Relaxed structures from a DFT study of interstitial O near the interface of SiO2 on Si0.5Ge0.5(001) strained to Si

They can include metastable forms and reference structures, such as a clean host or a free molecule. Learned potentials proposed many of the starting structures, and made any amorphous part.

A periodic cell (Ge44H6O70Si89, charge -2), relaxed in r2SCAN:
209
Lattice="10.8886 0 0 0 10.8886 0 0.5626 0.159 30.5215" pbc="T T T"
O 2.956 8.09 0.037
Si 2.107 6.666 0.195
O 8.39 2.66 0.276
Si 4.057 4.507 0.321
Si 3.94 9.27 0.611
Si 1.358 1.212 0.734
Si 7.235 1.588 0.801
Si 9.442 3.799 0.834
Si 7.53 7.34 0.787
Si 9.183 9.083 0.801
Ge 0.271 8.083 1.809
Ge 5.579 2.933 1.897
Si 8.311 5.482 2.033
Ge 5.635 8.214 1.956
Si 2.811 10.809 2.032
Si 2.803 5.425 2.103
Si 8.267 10.826 2.107
Ge 0.129 2.646 2.16
Ge 4.256 1.401 3.298
Si 6.978 4.096 3.423
Ge 4.241 6.802 3.407
Ge 9.757 6.823 3.386
Si 1.44 9.473 3.396
Ge 9.626 1.269 3.543
Si 1.516 4.05 3.484
Si 6.894 9.547 3.493
Si 2.909 2.711 4.799
Si 8.32 2.772 4.836
Si 2.868 8.205 4.775
Si 8.325 8.169 4.784
Ge 0.135 5.402 4.875
Ge 5.599 5.407 4.851
Ge 0.158 10.793 4.907
Ge 5.521 10.897 4.856
Ge 1.546 1.36 6.233
Ge 6.971 1.387 6.228
Si 4.198 4.072 6.234
Ge 1.572 6.806 6.219
Ge 6.997 6.814 6.235
Si 4.157 9.527 6.236
Si 9.643 4.065 6.275
Si 9.613 9.485 6.259
Si 2.872 5.41 7.643
Si 8.303 5.406 7.647
Ge 0.152 8.171 7.637
Ge 5.583 8.209 7.628
Si 2.839 10.853 7.649
Si 8.289 10.861 7.635
Ge 0.163 2.743 7.663
Ge 5.598 2.768 7.651
Ge 4.188 1.364 9.02
Ge 9.659 6.77 9.041
Ge 9.636 1.345 9.061
Si 1.549 4.076 9.058
Si 6.983 4.089 9.071
Ge 4.21 6.804 9.057
Si 1.512 9.52 9.056
Si 6.953 9.545 9.051
Si 8.305 8.174 10.398
Ge 5.556 10.889 10.448
Si 2.894 2.748 10.451
Si 8.312 2.749 10.474
Ge 5.603 5.416 10.479
Ge 11.041 5.382 10.461
Si 2.861 8.203 10.454
Ge 11.025 10.841 10.48
Si 9.596 9.486 11.823
Ge 1.565 1.358 11.855
Ge 6.918 1.401 11.876
Si 4.222 4.076 11.876
Si 9.666 4.068 11.885
Ge 1.546 6.779 11.851
Ge 7.011 6.817 11.868
Si 4.171 9.574 11.857
Ge 10.962 8.12 13.21
Ge 5.591 8.25 13.201
Si 8.222 10.809 13.181
Ge 11.075 2.731 13.266
Si 2.912 5.415 13.264
Si 8.344 5.418 13.287
Si 2.867 10.889 13.325
Ge 5.565 2.797 13.376
Ge 9.609 1.252 14.507
Ge 4.272 6.856 14.627
Si 1.459 9.446 14.558
Si 1.594 4.079 14.661
Si 7.023 4.15 14.745
Si 6.916 9.544 14.676
Ge 4.174 1.4 14.826
Ge 9.645 6.782 14.761
Si 10.939 10.723 15.862
Si 8.378 2.662 15.971
Si 2.804 8.172 15.968
Ge 11.132 5.391 16.099
Ge 5.822 5.714 16.122
Si 8.272 8.242 16.082
Si 3.03 3 16.22
Ge 5.62 10.892 16.182
O 1.092 0.884 16.575
Si 10.086 3.61 17.25
Si 7.322 1.166 17.423
Si 4.239 4.606 17.357
Si 1.838 6.583 17.396
Si 3.979 9.604 17.359
Si 9.445 9.757 17.37
Si 0.813 2.005 17.711
O 2.307 2.655 17.717
Ge 6.95 7.187 17.772
O 3.075 5.637 17.921
O 8.418 10.931 17.927
H 3.071 10.549 18.069
O 5.022 3.972 18.642
H 9.676 3.986 18.615
O 6.82 2.007 18.734
O 1.127 7.213 18.723
O 10.008 8.967 18.702
Si 5.342 8.553 18.883
O 11.231 1.204 19.039
Si 6.339 3.41 19.382
O 7.563 4.482 19.409
Si 10.653 7.676 19.449
O 9.612 6.42 19.473
Si 8.024 6.037 19.644
O 5.943 9.85 19.723
O 4.757 7.533 20.041
Si 10.953 1.245 20.625
O 5.881 3.121 20.89
O 11.068 8.146 20.942
O 9.365 1.19 20.994
O 0.707 2.617 21.155
O 7.752 6.333 21.231
Si 5.662 10.412 21.22
O 0.737 10.788 21.244
O 4.678 0.801 21.287
O 3.291 2.986 21.509
Si 4.573 7.676 21.649
Si 4.747 2.356 21.743
O 7.072 10.888 21.821
O 1.613 4.983 21.895
Si 10.972 9.451 21.895
O 3.046 7.292 22.008
Si 8.621 0.264 22.114
Si 1.812 3.365 22.061
O 4.955 9.206 22.052
O 9.392 9.729 22.146
O 5.529 6.669 22.462
Si 7.032 6.122 22.676
Si 2.337 6.09 22.833
O 7.019 4.563 23.142
O 5.243 2.532 23.273
O 0.843 9.184 23.284
O 8.739 0.986 23.54
O 1.546 2.835 23.557
O 3.484 5.269 23.618
O 7.723 7.008 23.837
O 1.323 6.701 23.924
Si 6.233 3.512 24.113
H 1.975 3.246 24.318
Si 0.684 8.086 24.464
O 10.019 7.831 24.722
Si 8.104 1.202 25.008
O 7.231 2.569 24.959
O 5.355 4.382 25.148
Si 3.926 5.125 25.163
Si 8.603 7.245 25.182
O 7.197 10.794 25.402
O 2.748 4.193 25.777
O 4.044 6.578 25.835
O 1.389 8.608 25.795
O 8.799 5.808 25.908
O 9.348 1.401 26.009
O 7.953 8.361 26.167
O 5.436 8.842 26.195
Si 6.882 9.559 26.429
H 2.836 10.588 26.384
O 0.818 2.595 26.607
Si 4.574 7.66 26.932
Si 2.158 9.426 26.971
Si 10.207 2.203 27.122
Si 2.052 3.53 27.092
O 9.438 3.61 27.393
Si 9.033 5.187 27.399
O 3.275 8.393 27.57
O 3.178 2.622 27.79
O 5.347 4.174 27.869
O 6.925 10.197 27.916
O 1.55 4.725 28.019
O 5.508 6.858 27.977
O 10.211 6.062 28.091
O 1.09 9.942 28.064
O 7.662 5.364 28.192
O 5.42 1.477 28.258
O 10.369 1.173 28.361
Si 4.614 2.862 28.508
Si 6.101 5.455 28.567
Si 6.19 0.261 29.021
Si 0.569 5.548 29.007
Si 11.024 10.755 29.103
O 1.331 6.779 29.705
O 9.917 9.752 29.722
O 5.131 10.233 29.835
O 3.569 5.654 29.911
H 7.798 7.274 29.873
O 7.289 0.932 29.979
O 4.431 3.196 30.068
O 10.854 4.502 30.072
O 6.018 5.317 30.176
H 2.542 2.25 30.27
O 0.976 0.356 30.379

A periodic cell (Ge44H6O70Si89), relaxed in r2SCAN:
209
Lattice="10.8886 0 0 0 10.8886 0 0.5626 0.159 30.5215" pbc="T T T"
O 2.825 8.218 0.137
O 8.362 2.676 0.245
Si 4.599 3.852 0.417
Si 1.628 7.174 0.605
Si 3.93 9.358 0.603
Si 1.368 1.329 0.703
Si 7.479 7.373 0.748
Si 7.293 1.522 0.753
Si 9.418 3.804 0.836
Si 9.121 9.136 0.752
O 3.194 4.446 0.929
Ge 5.591 8.247 1.937
Si 2.816 0.032 1.996
Si 2.584 5.535 2.006
Si 8.292 5.524 1.994
Ge 0.09 8.3 1.988
Ge 5.764 2.752 2.09
Si 8.27 10.829 2.126
Ge 0.088 2.673 2.174
Ge 4.172 6.79 3.32
Ge 4.19 1.42 3.381
Ge 9.677 6.825 3.44
Si 1.481 9.602 3.43
Si 1.414 4.139 3.495
Si 7.004 4.197 3.477
Si 6.842 9.577 3.484
Ge 9.603 1.297 3.555
Si 2.85 2.811 4.801
Ge 5.529 5.459 4.839
Si 2.85 8.211 4.753
Si 8.268 8.223 4.802
Ge 5.499 0.034 4.884
Si 8.297 2.791 4.86
Ge 10.967 5.445 4.933
Ge 0.126 10.844 4.934
Ge 1.525 1.413 6.237
Si 4.168 4.113 6.249
Ge 6.946 6.846 6.234
Ge 1.541 6.855 6.232
Si 4.126 9.536 6.236
Ge 6.939 1.417 6.252
Si 9.602 4.085 6.307
Si 9.588 9.513 6.273
Ge 5.55 8.235 7.644
Si 2.811 10.88 7.641
Si 8.268 10.89 7.649
Ge 5.559 2.795 7.664
Ge 11.022 2.766 7.683
Si 8.25 5.433 7.654
Si 2.843 5.451 7.652
Ge 11.009 8.202 7.656
Ge 4.158 1.379 9.025
Ge 9.625 6.788 9.041
Ge 9.611 1.367 9.078
Si 1.525 4.105 9.064
Si 6.944 4.114 9.083
Ge 4.18 6.83 9.072
Si 1.484 9.555 9.062
Si 6.928 9.569 9.058
Si 8.277 8.191 10.402
Si 2.865 2.766 10.455
Si 8.28 2.773 10.481
Ge 5.569 5.438 10.492
Ge 11.01 5.403 10.463
Si 2.831 8.231 10.46
Ge 5.531 10.911 10.454
Ge 10.999 10.864 10.493
Si 9.573 9.497 11.828
Ge 1.541 1.376 11.863
Ge 6.893 1.418 11.883
Si 4.196 4.086 11.883
Si 9.643 4.082 11.89
Ge 1.521 6.797 11.851
Ge 6.988 6.831 11.875
Si 4.151 9.589 11.863
Ge 10.94 8.13 13.214
Ge 5.569 8.261 13.205
Si 8.197 10.82 13.183
Ge 11.048 2.742 13.273
Si 2.886 5.429 13.264
Si 8.323 5.429 13.292
Si 2.846 10.904 13.328
Ge 5.542 2.805 13.382
Ge 9.586 1.257 14.511
Ge 4.255 6.861 14.625
Si 1.442 9.453 14.557
Si 1.572 4.088 14.661
Si 7.006 4.154 14.746
Si 6.897 9.55 14.68
Ge 4.157 1.402 14.832
Ge 9.629 6.788 14.763
Si 10.923 10.728 15.865
Si 8.357 2.666 15.976
Si 2.79 8.177 15.965
Ge 11.11 5.393 16.1
Ge 5.805 5.716 16.117
Si 8.26 8.248 16.08
Si 3.009 3.005 16.218
Ge 5.598 10.889 16.19
O 1.077 0.897 16.56
Si 10.068 3.61 17.253
Si 7.301 1.164 17.427
Si 4.224 4.607 17.355
Si 1.823 6.586 17.387
Si 3.966 9.594 17.373
Si 9.433 9.758 17.379
Si 0.798 2.005 17.711
O 2.289 2.661 17.711
Ge 6.949 7.176 17.762
O 3.061 5.641 17.906
O 8.402 10.931 17.92
H 3.053 10.538 18.077
O 5.004 3.97 18.634
H 9.655 3.989 18.615
O 6.792 1.998 18.736
O 1.116 7.222 18.707
O 9.99 8.964 18.707
Si 5.345 8.532 18.883
O 11.216 1.194 19.03
Si 6.313 3.401 19.384
O 7.543 4.468 19.4
O 9.606 6.406 19.448
Si 10.642 7.666 19.443
Si 8.024 6.016 19.632
O 5.95 9.825 19.72
O 4.791 7.492 20.035
Si 10.946 1.213 20.619
O 5.847 3.116 20.889
O 11.063 8.114 20.939
O 9.359 1.144 20.992
O 0.691 2.581 21.166
O 7.766 6.306 21.222
Si 5.672 10.375 21.224
O 0.742 10.755 21.223
O 4.692 0.766 21.288
O 3.274 2.926 21.556
Si 4.599 7.633 21.643
Si 4.744 2.318 21.752
O 7.081 10.833 21.836
O 1.607 4.946 21.887
Si 10.99 9.422 21.889
O 3.071 7.238 21.988
O 4.966 9.164 22.05
Si 8.629 0.221 22.119
Si 1.792 3.327 22.074
O 9.415 9.697 22.176
O 5.552 6.629 22.473
Si 7.055 6.072 22.664
Si 2.356 6.044 22.81
O 7.051 4.511 23.127
O 5.272 2.482 23.277
O 0.89 9.153 23.265
O 8.743 0.952 23.545
O 1.498 2.83 23.581
O 3.493 5.194 23.59
O 7.758 6.934 23.84
O 1.387 6.67 23.935
Si 6.265 3.466 24.1
H 1.948 3.243 24.325
Si 0.732 8.057 24.44
O 10.068 7.782 24.685
Si 8.152 1.184 25.021
O 7.247 2.531 24.983
O 5.387 4.355 25.129
Si 3.97 5.116 25.12
Si 8.668 7.182 25.153
O 7.297 10.763 25.496
O 4.119 6.593 25.745
O 2.803 4.25 25.845
O 1.405 8.591 25.792
O 8.887 5.761 25.917
O 9.431 1.433 25.979
O 8.029 8.277 26.167
O 5.522 8.805 26.255
H 2.896 10.55 26.375
Si 6.99 9.485 26.459
O 0.886 2.649 26.668
Si 4.614 7.617 26.9
Si 2.208 9.39 26.948
Si 10.266 2.211 27.113
Si 2.163 3.522 27.137
O 9.472 3.588 27.449
Si 9.122 5.172 27.408
O 3.313 8.338 27.55
O 3.301 2.545 27.742
O 5.509 4.026 27.784
O 5.57 1.273 27.972
O 5.451 6.718 27.972
O 7.077 10.016 27.997
O 10.362 6.001 28.076
O 1.168 9.913 28.081
O 1.766 4.658 28.211
O 7.748 5.395 28.224
O 10.422 1.161 28.341
Si 4.805 2.657 28.317
Si 6.163 5.35 28.485
Si 6.259 0.156 28.946
Si 0.675 5.504 29.056
Si 11.108 10.771 29.075
O 9.988 9.784 29.716
O 1.446 6.726 29.785
H 7.73 7.279 29.845
O 5.128 10.224 29.78
O 7.26 0.93 29.949
O 4.806 2.783 29.927
O 10.875 4.514 30.117
O 5.928 5.181 30.086
O 1.063 0.411 30.342
H 2.551 2.423 30.279

A periodic cell (Ge44H6O70Si89, charge +1, net moment 1 μB), relaxed in r2SCAN:
209
Lattice="10.8886 0 0 0 10.8886 0 0.5626 0.159 30.5215" pbc="T T T"
O 2.772 8.318 0
O 8.43 2.723 0.224
Si 1.502 7.322 0.282
Si 3.905 9.383 0.56
Si 1.316 1.275 0.685
Si 7.349 1.573 0.711
Si 4.503 4.052 0.657
Si 7.486 7.365 0.741
Si 9.113 9.139 0.724
Si 9.458 3.884 0.8
O 2.038 5.894 0.819
Ge 5.578 8.237 1.892
Ge 0.113 8.294 1.922
Si 2.818 0.03 1.99
Si 2.947 5.193 1.993
Si 8.298 5.529 2.013
Ge 0.116 2.693 2.134
Ge 5.822 2.756 2.075
Si 8.285 10.844 2.091
Ge 4.218 6.766 3.303
Ge 4.254 1.385 3.354
Ge 9.753 6.801 3.396
Si 1.502 9.569 3.393
Si 6.873 9.552 3.434
Ge 9.635 1.304 3.512
Si 1.558 4.012 3.468
Si 7.045 4.175 3.492
Si 2.878 8.182 4.732
Si 2.921 2.716 4.841
Ge 5.569 5.45 4.843
Si 8.323 8.197 4.764
Si 8.346 2.775 4.866
Ge 0.193 5.4 4.851
Ge 0.154 10.826 4.896
Ge 5.553 10.883 4.867
Ge 1.562 1.346 6.242
Ge 6.979 1.391 6.236
Si 4.215 4.089 6.241
Ge 1.583 6.82 6.209
Ge 7.005 6.829 6.214
Si 4.168 9.505 6.208
Si 9.621 9.5 6.242
Si 9.691 4.073 6.26
Si 8.322 5.412 7.63
Ge 0.157 8.178 7.632
Ge 5.593 8.21 7.634
Si 8.307 10.869 7.645
Ge 0.183 2.74 7.675
Ge 5.605 2.773 7.663
Si 2.885 5.427 7.652
Si 2.86 10.831 7.652
Ge 4.197 1.359 9.015
Ge 9.667 6.776 9.03
Si 6.963 9.55 9.047
Ge 9.651 1.35 9.065
Si 1.566 4.082 9.057
Si 7.002 4.096 9.06
Ge 4.223 6.81 9.061
Si 1.521 9.514 9.054
Si 8.31 8.172 10.405
Si 2.904 2.745 10.461
Si 8.32 2.754 10.485
Ge 5.621 5.419 10.484
Ge 11.05 5.388 10.463
Si 2.866 8.199 10.471
Ge 11.04 10.842 10.488
Ge 5.568 10.893 10.458
Si 9.609 9.481 11.823
Ge 1.575 1.357 11.86
Ge 6.927 1.404 11.882
Si 4.238 4.073 11.875
Si 9.677 4.07 11.887
Ge 1.554 6.774 11.861
Ge 7.021 6.816 11.877
Si 4.182 9.573 11.86
Ge 10.966 8.113 13.227
Ge 5.596 8.244 13.217
Si 8.233 10.805 13.187
Ge 11.081 2.726 13.28
Si 2.924 5.408 13.276
Si 8.356 5.416 13.304
Si 2.878 10.889 13.337
Ge 5.577 2.796 13.389
Ge 9.614 1.249 14.515
Ge 4.278 6.849 14.638
Si 1.468 9.444 14.562
Si 1.602 4.072 14.668
Si 6.929 9.54 14.681
Ge 4.184 1.397 14.83
Si 7.034 4.15 14.759
Ge 9.652 6.777 14.781
Si 10.944 10.72 15.877
Si 8.39 2.659 15.986
Si 2.808 8.168 15.979
Ge 11.139 5.378 16.115
Ge 5.826 5.712 16.137
Si 8.27 8.234 16.102
Si 3.034 2.991 16.236
Ge 5.631 10.889 16.185
O 1.09 0.892 16.574
Si 10.095 3.599 17.274
Si 7.327 1.163 17.438
Si 4.244 4.598 17.375
Si 1.84 6.581 17.413
Si 3.982 9.613 17.356
Si 9.451 9.748 17.39
Si 0.823 1.987 17.742
O 2.316 2.644 17.723
Ge 6.944 7.184 17.793
O 3.079 5.633 17.916
O 8.424 10.926 17.923
H 3.065 10.571 18.035
H 9.664 3.993 18.626
O 6.816 2.002 18.736
O 5.026 3.966 18.65
O 1.125 7.207 18.73
O 10.012 8.955 18.71
Si 5.326 8.56 18.895
O 0.367 1.174 19.06
Si 6.334 3.397 19.405
O 7.558 4.471 19.42
O 9.607 6.404 19.458
Si 10.649 7.659 19.465
Si 8.027 6.021 19.659
O 5.931 9.846 19.735
O 4.699 7.539 20.018
Si 10.949 1.207 20.649
O 5.869 3.1 20.904
O 9.351 1.148 20.976
O 11.047 8.114 20.961
O 0.692 2.578 21.191
O 7.754 6.334 21.237
Si 5.643 10.397 21.241
O 4.659 0.784 21.311
O 0.719 10.748 21.28
O 3.278 2.97 21.531
Si 4.533 7.659 21.634
Si 4.733 2.339 21.764
O 7.049 10.878 21.846
O 1.595 4.949 21.931
Si 10.937 9.414 21.921
O 3.014 7.264 22.014
Si 8.605 0.242 22.11
Si 1.799 3.331 22.09
O 4.935 9.179 22.054
O 9.356 9.697 22.155
O 5.491 6.627 22.409
Si 6.996 6.115 22.661
Si 2.333 6.057 22.851
O 7.003 4.564 23.144
O 5.234 2.528 23.294
O 0.766 9.125 23.329
O 8.754 0.983 23.529
O 1.547 2.801 23.593
O 3.49 5.242 23.638
O 7.63 7.026 23.84
O 1.353 6.66 23.977
Si 6.23 3.511 24.118
H 2.001 3.212 24.335
Si 0.628 8.007 24.487
O 9.985 7.64 24.737
Si 8.119 1.217 24.988
O 7.246 2.579 24.96
O 5.364 4.368 25.186
Si 3.945 5.128 25.175
Si 8.518 7.202 25.179
O 7.211 10.812 25.401
O 4.077 6.59 25.84
O 2.774 4.228 25.855
O 8.554 5.765 25.949
O 1.263 8.558 25.851
O 9.362 1.423 26.005
O 7.962 8.371 26.167
O 5.449 8.858 26.226
H 2.75 10.575 26.242
Si 6.901 9.574 26.409
O 0.745 2.763 26.696
Si 4.547 7.696 26.925
Si 2.106 9.439 26.91
Si 10.147 2.257 27.136
Si 2.028 3.631 27.157
Si 8.881 5.17 27.418
O 9.283 3.596 27.462
O 3.246 8.444 27.535
O 3.086 2.67 27.917
O 5.226 4.214 27.938
O 6.955 10.216 27.907
O 10.118 6.051 28.006
O 1.619 4.872 28.106
O 5.383 6.889 28.073
O 1.115 10.016 28.059
O 5.399 1.498 28.181
O 7.565 5.363 28.334
O 10.349 1.229 28.384
Si 4.572 2.846 28.523
Si 5.987 5.486 28.618
Si 6.196 0.304 28.948
Si 11.395 5.699 28.935
Si 11.023 10.805 29.067
O 1.183 7.071 29.486
O 9.912 9.78 29.675
H 7.788 7.24 29.835
O 5.141 10.304 29.805
O 7.279 1.016 29.914
O 4.521 3.062 30.134
O 10.854 4.73 30.111
H 2.457 2.324 30.206
O 5.754 5.378 30.233
O 0.944 0.362 30.397

A periodic cell (Ge44H6O70Si89, charge -1, net moment 1 μB), relaxed in r2SCAN:
209
Lattice="10.8886 0 0 0 10.8886 0 0.5626 0.159 30.5215" pbc="T T T"
O 2.935 8.092 0.043
Si 2.158 6.636 0.127
O 8.365 2.672 0.278
Si 4.077 4.508 0.286
Si 3.938 9.274 0.598
Si 1.352 1.221 0.715
Si 7.227 1.581 0.781
Si 9.426 3.808 0.83
Si 7.521 7.337 0.769
Si 9.177 9.079 0.77
Ge 5.569 2.897 1.936
Ge 0.205 8.101 1.912
Ge 5.635 8.226 1.945
Si 8.292 5.486 2.03
Si 2.804 10.816 2.011
Ge 0.124 2.657 2.14
Si 2.805 5.449 2.107
Si 8.281 10.832 2.118
Ge 4.226 1.388 3.317
Si 6.958 4.114 3.433
Ge 4.245 6.824 3.407
Ge 9.704 6.804 3.433
Si 1.461 9.493 3.41
Ge 9.63 1.29 3.538
Si 1.504 4.058 3.472
Si 6.891 9.553 3.49
Si 2.888 2.719 4.806
Si 8.307 2.772 4.84
Si 2.87 8.211 4.794
Si 8.293 8.179 4.815
Ge 0.131 5.401 4.884
Ge 5.58 5.418 4.86
Ge 0.14 10.802 4.905
Ge 5.519 10.9 4.861
Ge 1.535 1.359 6.238
Ge 6.963 1.389 6.236
Si 4.186 4.073 6.239
Ge 1.565 6.809 6.226
Si 9.636 4.061 6.278
Ge 6.974 6.816 6.256
Si 4.157 9.534 6.251
Si 9.607 9.489 6.268
Ge 0.146 8.174 7.644
Si 8.284 10.865 7.646
Ge 0.151 2.737 7.67
Ge 5.588 2.769 7.656
Si 2.864 5.412 7.652
Si 8.295 5.406 7.651
Ge 5.568 8.21 7.65
Si 2.834 10.859 7.657
Ge 4.181 1.368 9.028
Ge 9.651 6.773 9.044
Ge 9.627 1.347 9.072
Si 1.539 4.075 9.062
Si 6.975 4.091 9.075
Ge 4.195 6.805 9.071
Si 1.505 9.524 9.062
Si 6.945 9.547 9.06
Si 8.298 8.173 10.404
Si 2.885 2.75 10.458
Si 8.302 2.753 10.482
Ge 5.595 5.417 10.484
Ge 11.032 5.384 10.463
Si 2.849 8.205 10.465
Ge 11.018 10.843 10.486
Ge 5.549 10.894 10.455
Si 9.591 9.483 11.828
Ge 1.558 1.358 11.861
Ge 6.911 1.403 11.883
Si 4.216 4.075 11.881
Si 9.66 4.069 11.89
Ge 1.537 6.778 11.857
Ge 7.004 6.816 11.874
Si 4.167 9.573 11.863
Ge 10.955 8.117 13.216
Ge 5.586 8.249 13.206
Si 8.216 10.808 13.184
Ge 11.068 2.731 13.271
Si 2.907 5.416 13.267
Si 8.339 5.418 13.294
Si 2.862 10.89 13.329
Ge 5.56 2.796 13.381
Ge 9.602 1.251 14.51
Ge 4.268 6.855 14.629
Si 1.455 9.443 14.559
Si 1.589 4.078 14.663
Si 7.019 4.149 14.749
Si 6.912 9.543 14.679
Ge 4.172 1.397 14.829
Ge 9.641 6.781 14.767
Si 10.937 10.724 15.864
Si 8.374 2.662 15.975
Si 2.801 8.17 15.97
Ge 11.127 5.39 16.102
Ge 5.818 5.715 16.124
Si 8.27 8.243 16.085
Si 3.027 2.999 16.221
Ge 5.615 10.889 16.186
O 1.091 0.89 16.564
Si 10.084 3.607 17.253
Si 7.317 1.165 17.427
Si 4.237 4.604 17.36
Si 1.835 6.582 17.398
Si 3.975 9.601 17.363
Si 9.445 9.758 17.375
Si 0.813 2.002 17.71
O 2.307 2.653 17.715
Ge 6.95 7.187 17.772
O 3.072 5.635 17.917
O 8.415 10.93 17.924
H 3.062 10.548 18.064
O 5.021 3.97 18.641
H 9.671 3.986 18.616
O 6.815 2.005 18.736
O 1.126 7.215 18.722
O 10.007 8.967 18.704
Si 5.342 8.552 18.886
O 11.23 1.194 19.031
Si 6.337 3.409 19.384
O 7.564 4.48 19.399
O 9.612 6.418 19.467
Si 10.653 7.675 19.452
Si 8.027 6.032 19.641
O 5.946 9.85 19.719
O 4.764 7.529 20.041
Si 10.957 1.24 20.619
O 5.883 3.128 20.893
O 11.067 8.142 20.944
O 9.369 1.184 20.988
O 0.712 2.614 21.143
O 7.751 6.327 21.225
Si 5.667 10.412 21.219
O 0.744 10.784 21.239
O 4.686 0.803 21.283
O 3.295 2.985 21.515
Si 4.578 7.676 21.649
Si 4.752 2.356 21.744
O 7.078 10.88 21.819
O 1.615 4.981 21.891
Si 10.98 9.45 21.895
O 3.051 7.288 22.005
O 4.956 9.207 22.049
Si 8.627 0.262 22.111
Si 1.812 3.362 22.055
O 9.402 9.73 22.156
O 5.535 6.674 22.468
Si 7.037 6.122 22.673
Si 2.342 6.086 22.827
O 7.022 4.567 23.149
O 5.252 2.528 23.274
O 0.857 9.183 23.282
O 8.741 0.993 23.534
O 1.538 2.834 23.552
O 3.489 5.263 23.613
O 7.74 7.011 23.826
O 1.335 6.697 23.925
Si 6.238 3.51 24.113
H 1.974 3.243 24.309
Si 0.7 8.086 24.46
O 10.036 7.835 24.731
Si 8.111 1.206 25.002
O 7.237 2.571 24.967
O 5.356 4.373 25.154
Si 3.933 5.125 25.156
Si 8.617 7.245 25.17
O 7.211 10.795 25.406
O 2.751 4.209 25.788
O 4.061 6.577 25.831
O 1.409 8.608 25.792
O 8.809 5.804 25.896
O 9.358 1.406 26.004
O 7.962 8.352 26.163
O 5.447 8.843 26.194
Si 6.896 9.554 26.419
H 2.863 10.585 26.39
O 0.834 2.594 26.614
Si 4.589 7.657 26.924
Si 2.18 9.422 26.965
Si 10.218 2.204 27.113
Si 2.064 3.534 27.094
O 9.458 3.615 27.396
Si 9.053 5.191 27.382
O 3.29 8.384 27.576
O 3.194 2.63 27.794
O 5.38 4.166 27.873
O 6.939 10.181 27.915
O 1.562 4.714 28.047
O 5.522 6.855 27.978
O 10.23 6.075 28.075
O 1.113 9.94 28.066
O 5.431 1.468 28.248
O 7.691 5.373 28.197
O 10.375 1.171 28.358
Si 4.635 2.857 28.497
Si 6.131 5.455 28.555
Si 6.192 0.245 29.002
Si 0.568 5.551 29.002
Si 11.038 10.756 29.086
O 1.34 6.774 29.725
O 9.932 9.742 29.708
O 5.127 10.225 29.821
O 3.601 5.636 29.856
H 7.793 7.273 29.856
O 7.283 0.917 29.976
O 4.462 3.186 30.068
O 10.829 4.525 30.075
H 2.539 2.254 30.246
O 6.043 5.314 30.173
O 0.968 0.352 30.382
